Calculated properties

| Compound | Symmetry | Functional | Remark | Magnetic moment [μB/atom] |
|---|---|---|---|---|
| Al2Te3 | Imm2 | r2SCAN meta-GGA | - | 0.00 |
| TlAg2RhF6 | R-3 | r2SCAN meta-GGA | - | 0.00 |
| TlSb(PO4)2 | P-3 | r2SCAN meta-GGA | - | 0.00 |
| LiYMo3O8 | P3m1 | r²SCAN+U | - | 0.00 |
| BaSrTi2O6 | Fm-3m | r2SCAN meta-GGA | - | 0.00 |
| LaNiSb | P63/mmc | r2SCAN meta-GGA | - | 0.00 |
| BiSbI2 | C2/m | r²SCAN+rVV10 | - | 0.00 |
| K7TaAs4 | Pmn21 | r²SCAN+rVV10 | - | 0.00 |
| SrCa2Cu2N3 | I4/mmm | r2SCAN meta-GGA | the magnetic order is undecided | 0.00 |
| RhIrO4 | P2/c | r2SCAN meta-GGA | - | 0.00 |
| TbTl3 | Pm-3m | r2SCAN meta-GGA | 4f moments left out | 0.00 |
| ThPdPb | P-62m | r²SCAN+rVV10 | - | 0.00 |